Simulation summary

compound & symmetry & case & functional & remark & surface energy [J/m2] \\
\hline
CeYbSe3 & Cmcm, No. 63 & (110) surface plane, 11.4 Å thick & PET-OMat-S (machine-learned potential) & - & 0.68 \\
Zn2OSe & I-42d, No. 122 & (110) surface plane, 5.4 Å thick & GGA-PBEsol & - & 0.56 \\
Al2ZnPtY & I4mm, No. 107 & (100) surface plane, 12.2 Å thick & PET-MAD-S 1.6 (machine-learned potential) & - & 1.53 \\
Cu2Ni3Co2 & I4mm, No. 107 & (100) surface plane, 4.9 Å thick & EAM (force field) & - & 1.88 \\
AlZr4As & P4/mcc, No. 124 & (101) surface plane, 6.3 Å thick & PET-OMAD-S (machine-learned potential) & - & 1.72 \\
Cu4Y3Si2 & C2/m, No. 12 & (001) surface plane, 7.7 Å thick & HSE06 hybrid DFT & doubtful: it includes the strain energy of another functional's geometry & 1.19 \\
InGa2As2Sb & I-4m2 & (100) surface, 6.3 Å film & r2SCAN meta-GGA & - & 0.62 \\
CuNb5 & P4/mmm, No. 123 & (110) surface plane, 9.3 Å thick & r2SCAN meta-GGA & - & 2.27 \\
Al2Ni2Y & I4/mmm, No. 139 & (100) surface plane, 3.9 Å thick & r²SCAN+rVV10 & - & 1.88 \\
Bi2CdCa2 & Cmc21, No. 36 & (100) surface plane, 9.5 Å thick & MACE-MPA-0 (machine-learned potential) & - & 0.63 \\
YAuSi & P63mc & (11-20) surface, 6.4 Å film & HISS+SOC & doubtful: it includes the strain energy of another functional's geometry & 1.63 \\
OsBa2H6 & Fm-3m, No. 225 & (111) surface plane, 13.8 Å thick & rVV10 & doubtful: it includes the strain energy of another functional's geometry & 0.54 \\
silver(II,III) oxide & P21/c, No. 14 & (010) surface plane, 4.6 Å thick & r2SCAN meta-GGA & - & 1.14 \\
InMnCsCl6 & P312, No. 149 & (11-20) surface plane, 13.1 Å thick & r2SCAN meta-GGA & - & 0.17 \\
LiMgPdSn-type SnCoFeTi & - & (110) surface plane, 4.2 Å thick & MACE-MPA-0 (machine-learned potential) & - & 1.63 \\
Zn5Au2Co & I4/mmm, No. 139 & (100) surface plane, 3.9 Å thick & GGA-PBEsol & - & 1.15 \\
Al5Rh4Ti & P4/mmm, No. 123 & (110) surface plane, 6.3 Å thick & PET-OMAD-S (machine-learned potential) & - & 1.90 \\
Ni2RuW & I-4m2, No. 119 & (100) surface plane, 3.7 Å thick & r²SCAN+rVV10 & - & 3.34 \\
IrGe4 & Ccce & (001) surface, 11.4 Å film & HSE06 hybrid DFT & doubtful: it includes the strain energy of another functional's geometry & 1.24 \\
Al3PAs2 & P63mc, No. 186 & (10-10) surface plane, 6.9 Å thick & MACE-MPA-0 (machine-learned potential) & - & 0.62 \\
SnTi2O6 & P-31m, No. 162 & (10-10) surface plane, 13.0 Å thick & optPBE-vdW & doubtful: it includes the strain energy of another functional's geometry & 1.77 \\
Mo2VO6 & P42/mnm & (001) surface, 12.5 Å film & AM05 & doubtful: it includes the strain energy of another functional's geometry & 1.48 \\
VZr3HfN5 & I4mm, No. 107 & (110) surface plane, 4.5 Å thick & MACE-MPA-0 (machine-learned potential) & not the ground state & 1.28 \\
UIrSi3 & I4mm & (100) surface, 6.2 Å film & MACE-MPA-0 (machine-learned potential) & - & 1.46 \\
V5TaC6 & C2/m, No. 12 & (010) surface plane, 4.4 Å thick & GGA-PBEsol & - & 3.50 \\
Cu2SrSi2 & I4/mmm, No. 139 & (100) surface plane, 4.1 Å thick & HSE06 hybrid DFT & doubtful: it includes the strain energy of another functional's geometry & 1.07 \\
AuNaSe2 & P21/c, No. 14 & (010) surface plane, 4.2 Å thick & PET-OMAD-S (machine-learned potential) & - & 0.36 \\
Sn2Pd3Sc2 & R3m, No. 160 & (11-20) surface plane, 11.3 Å thick & HISS & doubtful: it includes the strain energy of another functional's geometry & 1.33 \\
Hf2Ni2Sn & P42/mnm & (100) surface, 14.0 Å film & r2SCAN meta-GGA & - & 2.05 \\
NbTiCN & I41md, No. 109 & (110) surface plane, 6.1 Å thick & SevenNet-0 (machine-learned potential) & - & 2.46 \\
PdHf2Ge2 & P4/mbm, No. 127 & (100) surface plane, 6.5 Å thick & DFT-LDA & doubtful: it includes the strain energy of another functional's geometry & 2.10 \\
Ga2CuInO4 & P-6m2, No. 187 & (11-20) surface plane, 6.0 Å thick & GGA-PBEsol & doubtful: the cells may differ in a second way, such as a distortion that only some of them made, so their differences needn't come from the stated change & 1.06 \\